DFT results

| compound | symmetry | case | functional | remark | result |
|---|---|---|---|---|---|
| SiH₂Cl₂ + NH₂ → SiHCl₂ + NH₃ (abstraction, gas phase) | - | - | PW6B95-D3(BJ)//ωB97X-D3(BJ) | - | 298 K reaction enthalpy -68.9 kJ/mol |
| C at the Σ13(431)[1̄11] symmetric tilt GB in bcc Mo | - | interstitial dopant, areal concentration 0.99×10¹⁸ m⁻² | LAK + Landauer transport | the same calculation in r2SCAN missed its lab check on pure metals' clean boundaries; may not be converged | solute contribution to the specific grain boundary resistance 0.001 fΩ m²; AR 0.863 fΩ m²; mean electron reflectivity 49.6 %; Landauer conductance divided by cross-sectional area 0.5746 ×10¹⁵ S/m² |
| amorphous oxide with a metal composition of In:Ga:Zn = 4:1:1 | - | O atom (bonded to 4 In; 2.90 Å from the defect) at an O vacancy (charge 0; the missing O was bonded to 3 In and 1 Zn; nearest metals Zn at 1.9 Å, In at 2.0 Å, In at 2.1 Å, In at 2.3 Å and In at 3.7 Å) | HSE06 on r2SCAN geometries | such values missed their lab check; a learned potential made the glass; it may ionize in a larger cell | ¹⁷O C_Q 1.12 MHz |
| Σ25 (430)[001] symmetric tilt grain boundary in diamond-cubic Si | - | - | DFT-r2SCAN | not checked against measurements; may depend on the cell's size | work of separation (W_sep) 2.69 J/m2 |
| amorphous-phase Ga₂O₃ | - | Ga atom (neighbours O at 1.86, 1.88, 1.89 and 1.92 Å; nearest metal Ga at 2.99 Å; 3.99 Å from the defect) at an O vacancy holding one H (charge 0; as H on metal; the missing O was bonded to 3 Ga; nearest metals Ga at 1.2 Å, Ga at 1.8 Å, Ga at 2.5 Å, Ga at 3.1 Å and Ga at 3.2 Å) | DFT-r2SCAN | not checked against measurements; a learned potential made the glass; this method's Ga and In couplings were 30 to 70% too small in two measured radicals; the isotropic part lacks core polarization; this form is never the stable one in HSE06 | A_iso(⁶⁹Ga) 42.5 MHz; principal value of A(⁶⁹Ga) with the smallest magnitude 40.2 MHz; principal ⁶⁹Ga HFCC (middle in magnitude) 41.1 MHz; ⁶⁹Ga hyperfine coupling A_zz (largest-magnitude principal value) 46.1 MHz |
| BaCuSb | P63/mmc | r2SCAN structure | r2SCAN + SOC + Boltzmann transport with a constant mean free path | not checked against measurements; without dispersion, so weakly bound layers or chains may lie too far apart; its Fermi surface is small, so slight doping could change this greatly; it has a gap, or nearly one, in some functional, so may be no metal | three-axis-averaged transverse orbital Δρ/ρ(0) at Bℓ = 100 T nm (ℓ the mean free path) 3.0 %; three-axis-averaged transverse orbital Δρ/ρ(0) at Bℓ = 1000 T nm (ℓ the mean free path) 200 %; orbital magnetoresistance with field parallel to current (average of three axes, B times mean free path = 100 T nm) 0.12 %; orbital magnetoresistance with field parallel to current (average of three axes, B times mean free path = 1000 T nm) 1.9 % |
| Rh2Si | Pnma | (012) surface, outer planes as cut: Rh/Rh/Rh/Rh at depths of 0.0/0.1/0.7/0.8 Å, axes: 5.5 × 3.9 × 7.4 Å | optB88-vdW//rev-vdW-DF2 | not checked against measurements | surface energy σ (at mid-range chemical potentials) 2.50 J/m2 |
| reaction Ir(MeCp)(cod)(g) + 37/2 H2(g) → Ir(s) + 14 CH4(g) | - | cod: 1,5-cyclooctadiene | optB88-vdW//rev-vdW-DF2 | this method missed its lab check, putting depositions too far uphill | reaction energy (electronic) -14.78 eV; reaction Gibbs energy at 200 °C with all gaseous species at partial pressures of 1 bar -10.07 eV; reaction Gibbs energy at 300 °C with all gaseous species at partial pressures of 1 bar -9.64 eV; reaction Gibbs energy at 400 °C with all gaseous species at partial pressures of 1 bar -9.14 eV |
| CoSi₂(111) (bare, Si-Co-Si termination) | - | I atom (bonded to Co and Si of the surface; one of 2 alike) of reacted SiH2I2 (split into SiH2 (on Co and Si) and 2 × I (on Co and Si)), adsorbed at a surface density of 0.91 × 10¹⁴ per cm² | PBEsol ΔSCF on r2SCAN+rVV10 geometries | not checked against measurements; other products may be lower | I 3d5/2 XPS chemical shift referenced to I bonded to Si in the free SiH₂I₂ molecule after addition of the adsorbate-free surface's work function -1.96 eV |
| Ge-Ge bond oxidation by HO₂⁻ in water (Ge cluster model Ge(GeH₃)F₂-GeH₃) | - | reactants plus 3 explicit H2O, etchant conc. 1 M, multistep oxidative route | ωB97M-V/SMD//B3LYP-D4 | this method missed its lab check; probably too high, as this functional overestimates saddles with a long O-O bond | electronic energy of the second transition state relative to the separated reactants (Ge-O forms, Ge-Ge breaks, O-O breaks and H transfer) -1.7 kJ/mol |
| gaseous Mo(CO)5(PMe3) | - | name: pentacarbonyl(trimethylphosphine)molybdenum | ωB97X-D3(BJ) | - | vibrational zero-point energy 4.293 eV |
| P42/nmc tetragonal ZrO₂ containing 12.5% titanium on the metal sites | - | lattice-matched to the polar phase's (001) plane under +2% biaxial strain, own minimum-energy orientation, cation disorder from a single Zr₂₈Ti₄O₆₄ SQS | r2SCAN+rVV10 | the tetragonal cell is distorted, and is tetragonal only on average | unit-cell volume per cation site 34.44 Å³; (σ_xx + σ_yy)/2 with z along the plane normal, tensile positive 4.5 GPa |
| Ge–Si bond cleavage in Ge(SiH₃)(OH)₂-SiH₃ (SiGe cluster model) by HF with HCl in aqueous solution | - | 1 M pre-complexed etchant, +3 explicit H2O, associative route | r2SCAN-D4/SMD//B3LYP-D4 | this method missed its lab check; the change with temperature is unreliable; ωB97M-V's barriers for Ge and SiGe are far above those from measured etch rates | log10 k (Eyring, per bond, k in s⁻¹, 80 °C, 1 M preassociated etchant) -8.5 |
| elementary step SiHI₃* + * → SiI₃* + H* on NbSi₂(101̄2) with Si termination | - | - | harmonic transition-state theory on rev-vdW-DF2 | this method missed its lab check on barriers; the path may rise further; only an estimate, as no saddle converged | log10 of the reverse rate constant in s⁻¹ at 300 °C, per site at unit coverages 6.6; reactive sticking coefficient at 300 °C (log10) 0.0 |
| fluorite-type LuH₂ | Fm3̄m, no. 225 | relaxed using the r2SCAN functional | r2SCAN + SOC + Boltzmann transport with a constant relaxation time | the same calculation in r2SCAN missed its lab check on Hall coefficients for a constant mean free path | ordinary R_H (295 K, B → 0) 0.024 ×10⁻¹⁰ m³/C |
| intermediate of the gas-phase ligand exchange Ir(acac)(CO)2 + SiH(CH3)3 → IrH(CO)2 + Si(CH3)3(OC(CH3)(CHC(CH3)(O))) | - | singlet, whose only reacting bonds are the old Ir-O and the new Ir-H; acac: acetylacetonate | ωB97M-V//ωB97X-D3(BJ) | not checked against measurements | relative enthalpy at 298 K (vs. separated reactants) -40.7 kJ/mol |
| hcp Re | P63/mmc | - | r2SCAN + SOC | not checked against measurements; the lattice has imaginary phonons at 295 K in one or more functionals | (ħω_p,a)² 36.8 eV²; squared Drude plasma frequency (ħω_p)² along c 45.1 eV² |
| hydroxylated α-cristobalite SiO₂(101) with 4.9 single silanols per nm² | - | reaction O-Zr(C5H5)(NMe2)2* + NH3 → O-Zr(C5H5)(NH2)(NMe2)* + HNMe2 (co-reactant's ligand exchange; following O-H* + ZrCp(NMe2)3 → O-Zr(C5H5)(NMe2)2* + HNMe2; the grafted Zr is bonded to one O of the surface), lateral cell area of 1.63 nm² | rev-vdW-DF2//r2SCAN+rVV10 | not checked against measurements; other bonds change too | energy of reaction between isolated reactants and isolated products 0.24 eV; reaction energy from separated reactants to adsorbed products, before desorption -0.31 eV; energy needed to release the adsorbed product into the gas phase 0.54 eV |
| surface-bound CH₃CHNCH₃ on IrSi (011) in the b < a < c axis setting, Si-terminated | - | - | rev-vdW-DF2 | - | shortest adsorbate-to-substrate N–Si bond distance 1.90 Å; internal C-C bond length of the adsorbate 1.48 Å; r_max(C–N), adsorbate-internal bonds 1.47 Å |
| a-Ga-Zn-O (cation ratio Ga:Zn = 2:1) | - | O atom (bonded to 2 Ga and 1 Zn; 3.58 Å from the defect) at interstitial H (charge -1; as a hydroxyl; nearest metals Ga at 2.4 Å, Zn at 2.4 Å, Ga at 2.7 Å, Ga at 2.9 Å and Ga at 2.9 Å) | HSE06 on r2SCAN geometries | such values missed their lab check; a learned potential made the glass; metals trap two of the electrons, and in HSE06 such forms are almost never as stable as charge +1; includes a lasting rearrangement of the glass; the sign means little, as η is near 1 | ¹⁷O C_Q -5.75 MHz |
| Mo(HCl)NCl₃* → MoNCl₃* + HCl* on the Mo/N-terminated β-Mo₂N(001) surface | - | - | r2SCAN+rVV10//rev-vdW-DF2 | this method puts whole depositions too far uphill | ΔE of reaction with adsorbates at infinite separation -0.44 eV |
| NiSi(111) slab with one S atom substituted at the Ni site 0.3 Å below its Ni/Si-terminated surface | - | lattice parameters b < a < c, S moves off the lattice site on relaxation | rev-vdW-DF2 | - | height h of S above the top atoms of the bare surface 0.80 Å; displacement Δr of S from its nominal lattice site 1.65 Å; shortest d(S–Si) 2.31 Å; Bader charge on S -1.11 e; greatest distance moved by a host atom 0.82 Å |
| chlorinated (1̄11) facet of m-HfO₂ carrying 9.2 Cl per square nanometre | - | reaction HfBr* + 3 Cl* → Hf vacancy + HfCl3Br(g) at a top Hf atom (originally bonded to 4 O and 3 Cl), A = 1.31 nm² per surface cell | rev-vdW-DF2//r2SCAN+rVV10 | not checked against measurements; includes the strain of a crowded layer; may include a rearrangement of the surface | desorption energy of the volatile etch product 1.16 eV |
| amorphous Zr2Al2O7 | - | reaction Zr-O + H2O → Zr-OH + H-O of one molecule with one Zr-O bond, at one 2.18 Å bond picked for a low transition state, with the attacked Zr bonded to 6 O, and the leaving O to 3 Zr at angles of 104° and 133° to the bond | PBE0-D3(BJ) on r2SCAN+rVV10 geometries | a learned potential made the glass; the attacked bond doesn't fully break | computed cell bandgap at the Γ point after the reaction 5.88 eV |